Crystal  Symmetry  Case  Method  Result
CuGaTi2O6  R3  -0.8% uniaxial strain along [1-100]  PBE  unit cell dimension a 5.087 Å; cell parameter along the c axis 13.91 Å; calculated density 5.163 g cm⁻³; average distance from each atom to its closest neighbor 1.915 Å; shortest Ga nearest-neighbour distance 1.965 Å; distance from gallium to the furthest atom in its first coordination sphere 2.116 Å
CoAg3Cu2  P4mm  at a pressure of 1.5 GPa  PBE  unit cell dimension a 2.795 Å; cell parameter along the c axis 11.19 Å; calculated density 9.686 g cm⁻³; average distance from each atom to its closest neighbor 2.622 Å; shortest Co nearest-neighbour distance 2.484 Å; distance from cobalt to the furthest atom in its first coordination sphere 3.045 Å